process e⁻ + Rh(NH₂)₂ → Rh(NH₂)⁻ + NH₂ (DEA, gas phase) by CCSD(T)//ωB97X-D3(BJ) (remark: not checked against measurements) -> thermodynamic threshold energy at 0 K 2.08 eV
low-density non-crystalline InGaZnO₄ (mass density 4.75 g/cm³), Ga atom (bonded to 4 O; 3.38 Å from the defect) at an O vacancy holding one H (charge +1; as H on metal; the missing O was bonded to 1 In, 1 Ga and 1 Zn; nearest metals In at 2.0 Å, Zn at 2.0 Å, Ga at 3.4 Å, In at 3.6 Å and Zn at 4.1 Å) by r2SCAN (remark: not checked against measurements; a learned potential made the glass; without the cell's charged background, about 0.2 eV higher per unit of positive charge; with the core hole its sign may differ) -> initial-state Ga 1s core-level shift (CLS) from the mean Ga binding energy in the defect-free film -0.03 eV, initial-state Ga 1s core-level shift (CLS) from the same atom's binding energy in the pristine structure 0.33 eV
γ-TiCu in P4/nmm, after r2SCAN structural relaxation by PBEsol + Boltzmann transport with a constant mean free path (remark: the same calculation in r2SCAN missed its lab check) -> single-band carrier concentration at 295 K from the absolute value of the mean RH 7.64 ×10²² cm⁻³, μH/λ at 295 K (mean free path λ in nm) 0.759 cm2/V·s
process e⁻ + SiCl(OH) → SiCl⁻ + OH (DEA, gas phase) by B2GP-PLYP-D3(BJ)//ωB97X-D3(BJ) (remark: not checked against measurements) -> thermodynamic threshold energy at 0 K 4.10 eV